DFT results

| Formula | Symmetry | System | Functional | Remark | ²⁹Si isotropic hf coupling (A_xx + A_yy + A_zz)/3 [MHz] | Axial component b of the ²⁹Si hyperfine tensor (A∥ = a + 2b) [MHz] |
|---|---|---|---|---|---|---|
| β-Si3N4 | - | B–C complex (BSi–CN), charge +1, spin 1/2, on the N site with 3 Si at a mean 1.73 Å, about C1 symmetry, nucleus: Si with 3 N at 1.71 to 1.73 Å and 1 C at 1.88 Å, 1.88 Å from the atom with the most spin | hybrid DFT (HSE06) | the isotropic part lacks core polarization | 26.4 | -1.92 |
| HfSiO4 | I4_1/amd | missing Si atom (VSi), charge 0, spin 1, about C1 symmetry, nucleus: Si with 4 O at 1.62 to 1.64 Å, 3.08 Å from the atom with the most spin | DD-PBE0 on HSE06 geometries | a lower, rearranged state exists; the state is in doubt; the isotropic part lacks core polarization | 0.39 | -0.41 |
| Si | - | Mg on a lattice site (MgSi), charge 0, spin 1, about C3v symmetry, nucleus: Si with 3 Si at 2.33 Å and 1 Mg at 2.49 Å, 4.18 Å from the atom with the most spin | r2SCAN on HSE06 geometries | rough, as it's sensitive to the k-mesh; the isotropic part lacks core polarization | 2.97 | 0.36 |
| 4H-SiC | - | N–F complex (N_C–F_i), 4H polytype, charge +1, spin 1/2, on the quasi-cubic site of C, about Cs symmetry, nucleus: Si with 1 N at 1.79 Å and 3 C at 1.86 to 1.88 Å, 1.79 Å from the atom with the most spin, mean of 2 alike | hybrid DFT (HSE06) | this charge is never the stable one; the isotropic part lacks core polarization | 11.7 | -0.96 |
| alpha-quartz SiO2 | P3_221 | H at an interstitial site (H_i), charge 0, spin 1/2, about C2 symmetry, nucleus: Si with 4 O at 1.61 Å, 2.81 Å from the atom with the most spin, mean of 2 alike | r2SCAN on HSE06 geometries | this charge is never the stable one; the isotropic part lacks core polarization | 1.50 | -0.69 |
| sinoite (Si2N2O) | - | O–vacancy complex (ON–VN), charge -1, spin 1/2, about C1 symmetry, nucleus: Si with 1 O at 1.64 Å and 3 N at 1.69 to 1.75 Å, 3.31 Å from the atom with the most spin | hybrid DFT (HSE06) | the isotropic part lacks core polarization | -59.7 | -3.33 |
| zinc-blende Si0.5Ge0.5 | - | B–vacancy complex (BGe–VSi), an ordered alloy, charge 0, spin 1/2, about Cs symmetry, nucleus: Si with 4 Ge at 2.40 to 2.41 Å, 6.08 Å from the atom with the most spin, mean of 2 alike | DD-PBE0 on HSE06 geometries | the isotropic part lacks core polarization | -12.5 | -2.55 |